With r2SCAN, we obtain for In5Zn2Mg4 (space group P2/m) an average QTAIM charge of Mg of 1.51 e, an average QTAIM charge of Zn of -1.09 e and an average QTAIM charge of In of -0.77 e. Calculations on Cd3CaBr8 (space group R-3m) with r²SCAN+rVV10 yield an average QTAIM charge of Ca of 1.55 e, an average QTAIM charge of Cd of 1.08 e and an average QTAIM charge of Br of -0.60 e. Calculations on Co3TiZr2 (space group Imma) with r2SCAN yield an average QTAIM charge of Zr of 1.35 e, an average QTAIM charge of Ti of 1.31 e and an average QTAIM charge of Co of -1.33 e. With r2SCAN, we obtain for V3WCr4 (space group P4/mmm) an average QTAIM charge of V of 0.49 e, an average QTAIM charge of W of -0.41 e and an average QTAIM charge of Cr of -0.27 e. With r2SCAN, we obtain for Ga2CoZr2 (space group C2/m) an average QTAIM charge of Zr of 1.46 e, an average QTAIM charge of Co of -1.04 e and an average QTAIM charge of Ga of -0.94 e. With r2SCAN, we obtain for Ca3Pd20Si6 (space group Fm-3m) an average QTAIM charge of Ca of 1.41 e, an average QTAIM charge of Pd of -0.48 e and an average QTAIM charge of Si of 0.88 e. With r2SCAN, we obtain for Cu5ZnGaAl2 (space group Cmc21) an average QTAIM charge of Cu of -0.63 e, an average QTAIM charge of Zn of 0.11 e, an average QTAIM charge of Ga of 0.18 e and an average QTAIM charge of Al of 1.44 e. With r²SCAN+rVV10, we obtain for AgTmTe2 (space group P-42_1m) an average QTAIM charge of Ag of 0.12 e, an average QTAIM charge of Tm of 1.79 e and an average QTAIM charge of Te of -0.96 e. With r2SCAN, we obtain for Al2Zn3Sc3 (space group Cmcm) an average QTAIM charge of Sc of 1.48 e, an average QTAIM charge of Zn of -1.72 e and an average QTAIM charge of Al of 0.37 e. With r²SCAN+rVV10, we obtain for hexagonal boron nitride an average QTAIM charge of B of 2.31 e and an average QTAIM charge of N of -2.31 e. Calculations on CrP4O12 (space group C2/c) with r²SCAN+U yield an average QTAIM charge of Cr of 2.14 e, an average QTAIM charge of P of 3.87 e and an average QTAIM charge of O of -1.47 e. With r²SCAN+rVV10, we obtain for C16H13N3S2 (space group P2_1) an average QTAIM charge of C of 0.13 e, an average QTAIM charge of H of 0.09 e, an average QTAIM charge of N of -1.23 e and an average QTAIM charge of S of 0.21 e. With r2SCAN, we obtain for TlBiC2O6 (space group C2/c) an average QTAIM charge of Tl of 0.86 e, an average QTAIM charge of Bi of 2.15 e, an average QTAIM charge of C of 2.34 e and an average QTAIM charge of O of -1.28 e. Calculations on Ti2MgSi4O12 (space group P1) with r²SCAN+U yield an average QTAIM charge of Mg of 1.78 e, an average QTAIM charge of Ti of 2.11 e, an average QTAIM charge of Si of 3.34 e and an average QTAIM charge of O of -1.61 e. Calculations on InNi6La12 (space group Im-3) with r2SCAN yield an average QTAIM charge of La of 0.88 e, an average QTAIM charge of Ni of -1.37 e and an average QTAIM charge of In of -1.82 e. Calculations on ZnPt2Rh (space group P4/mmm) with r2SCAN yield an average QTAIM charge of Rh of 0.23 e, an average QTAIM charge of Pt of -0.44 e and an average QTAIM charge of Zn of 0.65 e. Calculations on lithium azide (space group C2/m) with r2SCAN yield an average QTAIM charge of Li of 0.91 e and an average QTAIM charge of N of -0.30 e. Calculations on Ga2Ag13 (space group P-1) with r2SCAN yield an average QTAIM charge of Ag of -0.04 e and an average QTAIM charge of Ga of 0.25 e. With r2SCAN, we obtain for TaVCo (space group Amm2) an average QTAIM charge of Ta of 0.60 e, an average QTAIM charge of V of 0.39 e and an average QTAIM charge of Co of -0.99 e. Calculations on rhodium dioxide (space group Pa-3) with r2SCAN yield an average QTAIM charge of Rh of 1.65 e and an average QTAIM charge of O of -0.83 e. Calculations on Cu4Sc3Ge2Si2 (space group Immm) with r2SCAN yield an average QTAIM charge of Sc of 1.57 e, an average QTAIM charge of Cu of -0.32 e, an average QTAIM charge of Ge of -0.70 e and an average QTAIM charge of Si of -1.01 e. Calculations on C24H16Cd2N18 (space group P-1) with r²SCAN+rVV10 yield an average QTAIM charge of Cd of 1.34 e, an average QTAIM charge of C of 0.28 e, an average QTAIM charge of N of -0.60 e and an average QTAIM charge of H of 0.09 e. With r2SCAN, we obtain for In5S7 (space group C2/m) an average QTAIM charge of In of 1.35 e and an average QTAIM charge of S of -0.96 e. With r2SCAN, we obtain for ZnCo2YGe2 (space group P-3m1) an average QTAIM charge of Y of 1.69 e, an average QTAIM charge of Co of -0.31 e, an average QTAIM charge of Zn of 0.32 e and an average QTAIM charge of Ge of -0.69 e. Calculations on Y3Mg2Au3Cd (space group Amm2) with r2SCAN yield an average QTAIM charge of Y of 1.69 e, an average QTAIM charge of Mg of 1.43 e, an average QTAIM charge of Au of -2.51 e and an average QTAIM charge of Cd of -0.42 e. With r2SCAN, we obtain for RuNbLaGe2 (space group I-4m2) an average QTAIM charge of La of 1.49 e, an average QTAIM charge of Nb of 1.02 e, an average QTAIM charge of Ru of -0.76 e and an average QTAIM charge of Ge of -0.87 e. Calculations on InPd5Ni2La2 (space group P4/mbm) with r2SCAN yield an average QTAIM charge of La of 1.47 e, an average QTAIM charge of Ni of -0.19 e, an average QTAIM charge of Pd of -0.59 e and an average QTAIM charge of In of 0.38 e. With r2SCAN, we obtain for SrCuCmS3 (space group Cmcm) an average QTAIM charge of Sr of 1.56 e, an average QTAIM charge of Cu of 0.39 e, a ⟨q_Bader⟩(Cm) of 1.81 e and an average QTAIM charge of S of -1.25 e. With r2SCAN, we obtain for W5Ti (space group Cmmm) an average QTAIM charge of Ti of 1.24 e and an average QTAIM charge of W of -0.25 e. Calculations on Pt2Sr5 (space group C2/c) with r2SCAN yield an average QTAIM charge of Sr of 1.04 e and an average QTAIM charge of Pt of -2.61 e. Calculations on AlLa4SbN (space group Cmcm) with r²SCAN+rVV10 yield an average QTAIM charge of La of 1.34 e, an average QTAIM charge of Al of -1.72 e, an average QTAIM charge of Sb of -1.82 e and an average QTAIM charge of N of -1.80 e. With r2SCAN, we obtain for Ba6Ga2O (space group P21/c) an average QTAIM charge of Ba of 0.99 e, an average QTAIM charge of Ga of -2.06 e and an average QTAIM charge of O of -1.49 e.